Rh5NiIn6(001) slab (space group No. 10), film 20.5 angstroms in thickness by HSEsol (remark: doubtful: it includes the strain energy of another functional's geometry) → surface formation energy 1.4 J/m^2
BaNb7O9 (space group No. 123), Nb-site vanadium (site 3 of 3), 1 out of 14 by HSE06 → density of states N(E) averaged over approximately EF ± 0.4 eV 0.165 states/eV per atom
Sc2GeS (space group R-3m), Cl substituting for S, 1 in 7 by HSE06 → density of states N(E) averaged over approximately EF ± 0.4 eV 0.156 states/eV per atom
HfCoGe2 (space group No. 129) by r2SCAN → heat of formation -0.4 eV atom⁻¹
CsGaBiH (space group P3m1), neutral H interstitial, 36-atom cell by r2SCAN (remark: doubtful) → total spin moment ms of the cell 0.250 Bohr magnetons, maximum site-projected spin moment 0.053 Bohr magnetons
cubic perovskite BaMoO3 (space group Pm-3m) by r2SCAN+rVV10 → density of states N(E) averaged over approximately EF ± 0.4 eV 0.377 states/eV per atom
ScMn2Al5(100) slab (space group No. 139), film 7.8 angstroms in thickness by r2SCAN → surface formation energy 1.6 J/m^2
MgO2 (space group Pa-3), Ir substituting for Mg, 1 in 8 by WC (remark: doubtful: it includes the strain energy of another functional's geometry) → substitution energy 6.0 eV
SrCo2GeP(100) slab (space group No. 107), film 5.7 angstroms in thickness by PBEsol → surface formation energy 1.5 J/m^2
Ca2MgS3 (space group No. 164), S-site Cl (next to 6 Ca), 1 out of 12 by PBEsol (remark: doubtful) → total spin moment ms of the cell 0.336 Bohr magnetons, maximum site-projected spin moment 0.015 Bohr magnetons
LaIrO4 (space group No. 14), Ir-site Ru, 1 out of 4 by N12 (remark: doubtful: it includes the strain energy of another functional's geometry) → substitution energy -0.8 eV
CaCuSn (space group No. 62), Sn-site As, 1 out of 8 by LDA (remark: doubtful: it includes the strain energy of another functional's geometry) → substitution energy -0.6 eV
Y8PtP3Te4 (space group No. 166), Te-site Cl (site 1 of 2), 25% Cl-doped by r2SCAN → cell parameter a 8.272 Å, lattice parameter c 21.05 Å, avg. dopant–NN distance (6 neighbors) 3.165 Å, relative change in volume per atom -1.410 %
CaCu4P2 (space group No. 10) by PET-OMat-S (machine-learned potential) → volume per atom 15 Å^3/atom
Th2Pd2In(100) slab (space group No. 127), film 3.9 angstroms in thickness by PBEsol → work function 3.3 eV
BaCa3Pd (space group No. 107) by HSE06 → calculated energy separation between the highest filled and lowest empty states 0.000 eV
LuPdAs (space group P31m), neutral H interstitial, 27-atom cell, from the pure elements by AM05 (remark: doubtful: it includes the strain energy of another functional's geometry) → formation enthalpy 0.7 eV
LaY2B6 (space group No. 166) by HSE06 → density of states N(E) averaged over approximately EF ± 0.4 eV 0.298 states/eV per atom, E_mix (ref. YB2 and LaB2, both P6/mmm) 46.02 meV/atom
LiAgAl2Se4 (space group No. 82), neutral Al vacancy defect (site 2 of 2), 32-site supercell, all Δμ = 0 relative to the elemental phases by r2SCAN+D4 → formation enthalpy 5.5 eV
AgSn2Bi(001) slab (space group No. 63), film 4.3 angstroms in thickness by HSE06 → work function 4.5 eV
Sn5S6 (space group No. 12) by HSE06 → shortest interatomic distance 2.555 Å
LaScPd2Ga2(10-10) slab (space group No. 164), film 7.7 angstroms in thickness by HSE06 (remark: doubtful: it includes the strain energy of another functional's geometry) → surface formation energy 1.3 J/m^2
Fr2NbBr6 (space group Fm-3m), (111) surface, 12.4 Å film by optB86b-vdW → work function 4.1 eV
K2PbSSe (space group No. 2) by HSE12s → calculated widest band gap in the vicinity of the Fermi level 1.689 eV, calculated energy separation between the highest filled and lowest empty states 1.689 eV
MnFe3N4 (space group No. 121), neutral antisite Fe on the Mn sublattice, 32-site supercell, all Δμ = 0 relative to the elemental phases by PET-OMat-S (machine-learned potential) → formation enthalpy 0.4 eV
Sr2PbSnO6 (space group No. 14) by r2SCAN → volume per atom 14 Å^3/atom
Fe3Co2Ni(11-20) slab (space group No. 156), film 3.7 angstroms in thickness by HISS (remark: not the ground state) → calculated bandgap 0.0 eV
Sr3Pt7Au2 (space group No. 12) by PBEsol → density of states N(E) averaged over approximately EF ± 0.4 eV 0.525 states/eV per atom
YbZnPb(10-10) slab (space group No. 186), film 8.1 angstroms in thickness by PBEsol → work function 4.3 eV
KCNSe (space group No. 14) by r2SCAN+D3(BJ)-ATM → heat of formation -0.4 eV atom⁻¹
rutile magnesium fluoride(001) slab (space group No. 136), film 13.8 angstroms in thickness by HSE06 → IP 9.4 eV
CuFeSb (space group R3m), Zn substituting for Cu (8-fold site), 1 in 8 by BEEF-vdW → density of states N(E) averaged over approximately EF ± 0.4 eV 0.604 states/eV per atom, spin polarization near the Fermi level -18.96 %, total spin moment ms of the cell 17.78 Bohr magnetons, maximum site-projected spin moment 2.627 Bohr magnetons